Computed values

crystal; space group; functional; states at the Fermi level [per eV per atom]
rhombohedral Sc₂Ir₃Si; R3̄m, rhombohedral; r²SCAN; 0.55